DFT (PBEsol) run on Al3AsInN3 in R3m, no. 160, biaxially strained by -0.75% in the (0001) plane finished: lowest optical phonon at the zone centre (negative if imaginary) = 67.35 cm⁻¹
AM05 run on Ga4P2AsSb in P3m1 finished: lowest optical phonon at the zone centre (negative if imaginary) = 42.47 cm⁻¹
DFT (PBEsol) run on LuSTe3Tl2Y in Pm, no. 6 finished: lowest optical phonon at the zone centre (negative if imaginary) = 25.49 cm⁻¹
PET-OMat-S (machine-learned potential) run on KLiO4W in I-4, no. 82 finished: lowest optical phonon at the zone centre (negative if imaginary) = 81.01 cm⁻¹
r2SCAN meta-GGA run on MgMn4Nb in F-43m, no. 216 finished: lowest optical phonon at the zone centre (negative if imaginary) = -60.02 cm⁻¹
vdW-DF3-opt1 run on CaSb2Sr2 in P-3m1, no. 164 finished: lowest optical phonon at the zone centre (negative if imaginary) = 70.31 cm⁻¹
r2SCAN meta-GGA run on Ca2SnTe3 in P-3m1, no. 164 finished: lowest optical phonon at the zone centre (negative if imaginary) = 50.49 cm⁻¹, mean lattice thermal conductivity at 300 K = 2.010 W/(m K), lattice thermal conductivity across the c axis at 300 K = 2.019 W/(m K), lattice thermal conductivity along the c axis at 300 K = 1.992 W/(m K), mean lattice thermal conductivity at 300 K with a single isotope of each element = 2.042 W/(m K)
HSE06 hybrid DFT run on Ag3BiSe4 in I-42m, no. 121 finished: lowest optical phonon at the zone centre (negative if imaginary) = 19.65 cm⁻¹